Simulation summary

* monoclinic ZrO2 (P21/c), Mg on Zr's site next to Nb on Zr's site, charge -2, spin 1/2, about C1 symmetry, nucleus: Nb with 7 O at 1.99 to 2.28 Å, part of the defect and with the most spin: HSE06 (remark: transition-metal guests' couplings missed their lab check; much of the isotropic part may be the PAW potential's error; the PAW potential put a test molecule's isotropic part far off; the orbital term is left out, and may be large) isotropic ⁹³Nb hyperfine coupling a -245 MHz
* the reaction AlHCl2* → AlHCl* + Cl* on Al-terminated NiAl(100): harmonic transition-state theory on optB88-vdW//rev-vdW-DF2 (remark: the same calculation in rev-vdW-DF2 missed its lab check on barriers) log10 of the forward rate constant in s⁻¹ (200 °C) 9.8, log10 of the forward rate constant in s⁻¹ (300 °C) 10.4, log10 of the forward rate constant in s⁻¹ (400 °C) 10.8, log10 of the backward rate constant in s⁻¹ (300 °C, per site at unit coverages) 8.1, log10 of the reaction probability per collision from the gas (300 °C) 0.0